DFT results

compound & symmetry & system & functional & remark & highest optical phonon frequency at Γ [1/cm] \\
\hline
Al4NPAs2 & P-42m, #111 & +2% biaxial strain in the (001) plane, other dimensions held & GFN1-xTB (tight binding) & without LO-TO splitting & 372 \\
V5Mo2 & I4/mmm & at 2.5 GPa & PET-OMAD-S (machine-learned potential) & without LO-TO splitting & 290 \\
Sr2GeO4 & Ama2, #40 & - & DFT (r2SCAN) & without LO-TO splitting & 748 \\
Ti6PdPb & Pm-3, #200 & - & DFT (PBEsol) & without LO-TO splitting & 319 \\
CsLi2RhCl6 & R-3, #148 & - & DFT (r2SCAN) & without LO-TO splitting & 343 \\
ordered CdS0.75Se0.25 & P3m1, #156 & - & DFT (r2SCAN) & without LO-TO splitting & 292 \\
AlSiTe3 & C2/m, #12 & on the lattice of InSiTe3 & r2SCAN+rVV10 & without LO-TO splitting & 496 \\
SnSe & R-3m & - & BEEF-vdW & doubtful: it relaxed to a cell whose proportions differ from the given one's by over 8%; without LO-TO splitting & 198 \\